Relaxed structures from a DFT study of these cases:
- a bilayer of α-In2Se3-type In2S3 (fourfold side down) on α-In2Se3-type In2S3 (fourfold side up) in AcBbA BcCaB stacking; at +2% biaxial strain, sites lettered from the bottom, anions in capitals
- a bilayer of α-In2Se3-type In2S3 (fourfold side down) on α-In2Se3-type In2S3 (fourfold side up) midway between AcBbA BcCaB and AcBbA CaAbC stacking; at +2% biaxial strain, sites lettered from the bottom, anions in capitals
- a bilayer of α-In2Se3-type In2S3 (fourfold side down) on α-In2Se3-type In2S3 (fourfold side up) in AcBbA AbBcA stacking; at +2% biaxial strain, sites lettered from the bottom, anions in capitals
- a bilayer of α-In2Se3-type In2S3 (fourfold side down) on α-In2Se3-type In2S3 (fourfold side up) sliding from AcBbA BcCaB to AcBbA CaAbC stacking; at +2% biaxial strain, sites lettered from the bottom, anions in capitals
- a bilayer of α-In2Se3-type In2S3 (fourfold side down) on α-In2Se3-type In2S3 (fourfold side up) with its upper layer shifted 1/6 of the cell's long diagonal from AcBbA AbBcA stacking; at +2% biaxial strain, sites lettered from the bottom, anions in capitals
- a bilayer of α-In2Se3-type In2S3 (fourfold side down) on α-In2Se3-type In2S3 (fourfold side up) with its upper layer shifted 5/12 of the cell's long diagonal from AcBbA AbBcA stacking; at +2% biaxial strain, sites lettered from the bottom, anions in capitals

They can include metastable forms, forms that only their symmetry keeps from distorting, and reference structures, such as a clean host or a free molecule. Many lattices were held, and may come from another functional.

A free-standing sheet (4 In and 6 S atoms), relaxed in r2SCAN+rVV10:
10
Lattice="3.4165 -1.9725 0 3.4165 1.9725 0 0 0 30" pbc="T T F"
S 0 0 6.829
In 4.555 0 7.994
S 2.278 0 9.601
In 2.278 0 11.988
S 0 0 13.088
S 0 0 16.912
In 2.278 0 18.012
S 2.278 0 20.399
In 4.555 0 22.006
S 0 0 23.171

A free-standing sheet (4 In and 6 S atoms), relaxed in r2SCAN+rVV10 with the layers' lateral shift held:
10
Lattice="3.4165 -1.9725 0 3.4165 1.9725 0 0 0 30" pbc="T T F"
S 0.228 0 7.138
In 4.799 0 8.303
S 2.411 0 9.924
In 1.969 0 12.274
S 6.536 0 13.373
S 1.28 0 16.614
In 3.556 0 17.712
S 3.362 0 20.092
In 5.579 0 21.702
S 1.028 0 22.867

A free-standing sheet (4 In and 6 S atoms), relaxed in r2SCAN+rVV10:
10
Lattice="3.4165 -1.9725 0 3.4165 1.9725 0 0 0 30" pbc="T T F"
S 0 0 7.256
In 4.555 0 8.421
S 2.278 0 10.028
In 2.278 0 12.414
S 0 0 13.508
S 2.278 0 16.491
In 4.555 0 17.586
S 4.555 0 19.973
In 0 0 21.579
S 2.278 0 22.744

A free-standing sheet (4 In and 6 S atoms), relaxed in r2SCAN+rVV10 with the layers' lateral shift held:
10
Lattice="3.4165 -1.9725 0 3.4165 1.9725 0 0 0 30" pbc="T T F"
S 6.775 0 7.225
In 4.494 0 8.39
S 2.246 0 9.998
In 2.356 0 12.382
S 0.074 0 13.477
S 2.785 0 16.522
In 5.065 0 17.617
S 5.149 0 20.003
In 0.619 0 21.61
S 2.894 0 22.775

A free-standing sheet (4 In and 6 S atoms), relaxed in r2SCAN+rVV10 with the layers' lateral shift held:
10
Lattice="3.4165 -1.9725 0 3.4165 1.9725 0 0 0 30" pbc="T T F"
S 6.82 0 7.176
In 4.542 0 8.341
S 2.268 0 9.948
In 2.298 0 12.334
S 0.016 0 13.43
S 3.432 0 16.57
In 5.714 0 17.666
S 5.684 0 20.052
In 1.125 0 21.659
S 3.404 0 22.824

A free-standing sheet (2 In and 3 S atoms), relaxed in r2SCAN+rVV10:
5
Lattice="3.3925 -1.9725 0 3.3925 1.9725 0 0 0 21" pbc="T T F"
S 0.009 0 7.361
In 2.278 0 8.47
S 2.257 0 10.856
In 4.51 0 12.467
S 6.777 0 13.638

A free-standing sheet (2 In and 3 S atoms), relaxed in r2SCAN+rVV10:
5
Lattice="3.4404 -1.9725 0 3.4404 1.9725 0 0 0 21" pbc="T T F"
S 6.865 0 7.38
In 2.271 0 8.471
S 2.3 0 10.859
In 4.606 0 12.462
S 0.013 0 13.62

A free-standing sheet (2 In and 3 S atoms), relaxed in rev-vdW-DF2:
5
Lattice="3.4367 -1.9842 0 3.4367 1.9842 0 0 0 21" pbc="T T F"
S 0 0 7.342
In 2.291 0 8.462
S 2.291 0 10.871
In 4.582 0 12.473
S 0 0 13.658

A free-standing sheet (4 In and 6 S atoms), relaxed in rev-vdW-DF2:
10
Lattice="3.4367 -1.9842 0 3.4367 1.9842 0 0 0 30" pbc="T T F"
S 0 0 6.81
In 4.582 0 7.996
S 2.291 0 9.598
In 2.291 0 12.007
S 0 0 13.128
S 0 0 16.872
In 2.291 0 17.993
S 2.291 0 20.402
In 4.582 0 22.004
S 0 0 23.19

A free-standing sheet (4 In and 6 S atoms), relaxed in rev-vdW-DF2 with the layers' lateral shift held:
10
Lattice="3.4367 -1.9842 0 3.4367 1.9842 0 0 0 30" pbc="T T F"
S 0.245 0 7.121
In 4.844 0 8.306
S 2.435 0 9.925
In 1.96 0 12.291
S 6.553 0 13.412
S 1.293 0 16.573
In 3.581 0 17.692
S 3.38 0 20.094
In 5.608 0 21.7
S 1.03 0 22.886

A free-standing sheet (4 In and 6 S atoms), relaxed in rev-vdW-DF2:
10
Lattice="3.4367 -1.9842 0 3.4367 1.9842 0 0 0 30" pbc="T T F"
S 0 0 7.232
In 4.582 0 8.417
S 2.291 0 10.019
In 2.291 0 12.428
S 0 0 13.545
S 2.291 0 16.456
In 4.582 0 17.572
S 4.582 0 19.981
In 0 0 21.583
S 2.291 0 22.768

A free-standing sheet (4 In and 6 S atoms), relaxed in rev-vdW-DF2 with the layers' lateral shift held:
10
Lattice="3.4367 -1.9842 0 3.4367 1.9842 0 0 0 30" pbc="T T F"
S 6.814 0 7.198
In 4.519 0 8.384
S 2.258 0 9.986
In 2.371 0 12.393
S 0.076 0 13.511
S 2.801 0 16.489
In 5.095 0 17.606
S 5.18 0 20.014
In 0.623 0 21.617
S 2.912 0 22.802

A free-standing sheet (4 In and 6 S atoms), relaxed in rev-vdW-DF2 with the layers' lateral shift held:
10
Lattice="3.4367 -1.9842 0 3.4367 1.9842 0 0 0 30" pbc="T T F"
S 6.86 0 7.15
In 4.568 0 8.335
S 2.281 0 9.937
In 2.313 0 12.346
S 0.016 0 13.465
S 3.453 0 16.535
In 5.749 0 17.654
S 5.717 0 20.063
In 1.131 0 21.665
S 3.423 0 22.85

A free-standing sheet (2 In and 3 S atoms), relaxed in rev-vdW-DF2:
5
Lattice="3.4126 -1.9842 0 3.4126 1.9842 0 0 0 21" pbc="T T F"
S 0.013 0 7.333
In 2.296 0 8.46
S 2.267 0 10.869
In 4.534 0 12.475
S 6.815 0 13.667

A free-standing sheet (2 In and 3 S atoms), relaxed in rev-vdW-DF2:
5
Lattice="3.4607 -1.9842 0 3.4607 1.9842 0 0 0 21" pbc="T T F"
S 6.905 0 7.351
In 2.283 0 8.462
S 2.315 0 10.872
In 4.633 0 12.47
S 0.013 0 13.649

A free-standing sheet (2 In and 3 S atoms), relaxed in optB86b-vdW:
5
Lattice="3.4293 -1.9799 0 3.4293 1.9799 0 0 0 21" pbc="T T F"
S 0 0 7.341
In 2.286 0 8.464
S 2.286 0 10.87
In 4.572 0 12.472
S 0 0 13.66

A free-standing sheet (4 In and 6 S atoms), relaxed in optB86b-vdW:
10
Lattice="3.4293 -1.9799 0 3.4293 1.9799 0 0 0 30" pbc="T T F"
S 0 0 6.816
In 4.572 0 8.004
S 2.286 0 9.605
In 2.286 0 12.012
S 0 0 13.137
S 0 0 16.863
In 2.286 0 17.988
S 2.286 0 20.395
In 4.572 0 21.996
S 0 0 23.184

A free-standing sheet (4 In and 6 S atoms), relaxed in optB86b-vdW with the layers' lateral shift held:
10
Lattice="3.4293 -1.9799 0 3.4293 1.9799 0 0 0 30" pbc="T T F"
S 0.92 0 7.467
In 5.545 0 8.645
S 2.813 0 10.424
In 1.063 0 12.285
S 5.662 0 13.44
S 1.117 0 16.331
In 3.403 0 17.449
S 3.44 0 19.856
In 5.737 0 21.457
S 1.163 0 22.645

A free-standing sheet (4 In and 6 S atoms), relaxed in optB86b-vdW:
10
Lattice="3.4293 -1.9799 0 3.4293 1.9799 0 0 0 30" pbc="T T F"
S 0 0 7.227
In 4.572 0 8.415
S 2.286 0 10.017
In 2.286 0 12.423
S 0 0 13.543
S 2.286 0 16.457
In 4.572 0 17.577
S 4.572 0 19.983
In 0 0 21.585
S 2.286 0 22.773

A free-standing sheet (4 In and 6 S atoms), relaxed in optB86b-vdW with the layers' lateral shift held:
10
Lattice="3.4293 -1.9799 0 3.4293 1.9799 0 0 0 30" pbc="T T F"
S 6.795 0 7.199
In 4.506 0 8.387
S 2.25 0 9.99
In 2.371 0 12.394
S 0.081 0 13.514
S 2.789 0 16.486
In 5.078 0 17.606
S 5.172 0 20.011
In 0.627 0 21.613
S 2.91 0 22.801

A free-standing sheet (4 In and 6 S atoms), relaxed in optB86b-vdW with the layers' lateral shift held:
10
Lattice="3.4293 -1.9799 0 3.4293 1.9799 0 0 0 30" pbc="T T F"
S 6.845 0 7.147
In 4.558 0 8.335
S 2.275 0 9.937
In 2.308 0 12.343
S 0.017 0 13.465
S 3.446 0 16.535
In 5.738 0 17.657
S 5.705 0 20.063
In 1.128 0 21.665
S 3.416 0 22.853

A free-standing sheet (2 In and 3 S atoms), relaxed in optB86b-vdW:
5
Lattice="3.4053 -1.9799 0 3.4053 1.9799 0 0 0 21" pbc="T T F"
S 0.013 0 7.331
In 2.291 0 8.462
S 2.262 0 10.868
In 4.525 0 12.475
S 6.8 0 13.668

A free-standing sheet (2 In and 3 S atoms), relaxed in optB86b-vdW:
5
Lattice="3.4533 -1.9799 0 3.4533 1.9799 0 0 0 21" pbc="T T F"
S 6.89 0 7.35
In 2.278 0 8.464
S 2.311 0 10.871
In 4.623 0 12.469
S 0.013 0 13.651

A free-standing sheet (4 In and 6 S atoms), relaxed in LDA:
10
Lattice="3.3783 -1.9505 0 3.3783 1.9505 0 0 0 30" pbc="T T F"
S 0 0 6.939
In 4.504 0 8.107
S 2.252 0 9.672
In 2.252 0 12.048
S 0 0 13.154
S 0 0 16.846
In 2.252 0 17.952
S 2.252 0 20.328
In 4.504 0 21.893
S 0 0 23.061

A free-standing sheet (4 In and 6 S atoms), relaxed in LDA with the layers' lateral shift held:
10
Lattice="3.3783 -1.9505 0 3.3783 1.9505 0 0 0 30" pbc="T T F"
S 0.128 0 7.203
In 4.64 0 8.37
S 2.329 0 9.94
In 2.081 0 12.304
S 6.589 0 13.408
S 1.237 0 16.588
In 3.486 0 17.693
S 3.334 0 20.064
In 5.542 0 21.632
S 1.04 0 22.799

A free-standing sheet (4 In and 6 S atoms), relaxed in LDA:
10
Lattice="3.3783 -1.9505 0 3.3783 1.9505 0 0 0 30" pbc="T T F"
S 0 0 7.401
In 4.504 0 8.568
S 2.252 0 10.134
In 2.252 0 12.51
S 0 0 13.611
S 2.252 0 16.388
In 4.504 0 17.49
S 4.504 0 19.866
In 0 0 21.432
S 2.252 0 22.599

A free-standing sheet (4 In and 6 S atoms), relaxed in LDA with the layers' lateral shift held:
10
Lattice="3.3783 -1.9505 0 3.3783 1.9505 0 0 0 30" pbc="T T F"
S 6.701 0 7.366
In 4.446 0 8.533
S 2.219 0 10.1
In 2.328 0 12.473
S 0.072 0 13.576
S 2.761 0 16.423
In 5.017 0 17.526
S 5.089 0 19.901
In 0.606 0 21.467
S 2.856 0 22.634

A free-standing sheet (4 In and 6 S atoms), relaxed in LDA with the layers' lateral shift held:
10
Lattice="3.3783 -1.9505 0 3.3783 1.9505 0 0 0 30" pbc="T T F"
S 6.748 0 7.312
In 4.495 0 8.48
S 2.243 0 10.045
In 2.268 0 12.421
S 0.011 0 13.525
S 3.389 0 16.475
In 5.647 0 17.579
S 5.622 0 19.955
In 1.117 0 21.52
S 3.37 0 22.688

A free-standing sheet (2 In and 3 S atoms), relaxed in LDA:
5
Lattice="3.3547 -1.9505 0 3.3547 1.9505 0 0 0 21" pbc="T T F"
S 0.005 0 7.385
In 2.248 0 8.496
S 2.232 0 10.871
In 4.465 0 12.441
S 6.706 0 13.615

A free-standing sheet (2 In and 3 S atoms), relaxed in LDA:
5
Lattice="3.402 -1.9505 0 3.402 1.9505 0 0 0 21" pbc="T T F"
S 6.798 0 7.404
In 2.255 0 8.498
S 2.273 0 10.874
In 4.546 0 12.435
S 0.005 0 13.596

A free-standing sheet (4 In and 6 S atoms), relaxed in r2SCAN+rVV10 with the layers' lateral shift held:
10
Lattice="3.4165 -1.9725 0 3.4165 1.9725 0 0 0 30" pbc="T T F"
S 3.399 1.879 7.146
In 4.537 -0.098 8.311
S 2.264 -0.051 9.92
In 2.304 0.123 12.301
S 3.439 -1.853 13.398
S 3.439 0.373 16.602
In 5.721 0.37 17.699
S 5.681 0.544 20.08
In 1.12 0.592 21.689
S 3.399 0.586 22.854
